First-principles data

* C vacancy near the SiO2/4H-SiC(1-100) interface, 0.2 Å into 4H-SiC from interface 1, site bonded to 1 O + 3 Si: TASK (remark: one site in one model; one charge is only metastable; the defect moves or rebonds away from this site; its rebonding leaves an atom further out short of a bond; not converged with the cell's size; the same calculation in HSE06 missed its lab check) (0/-2) charge transition level above the VBM of 4H-SiC 3.53 eV, (-1/-2) charge transition level above the VBM of 4H-SiC 3.39 eV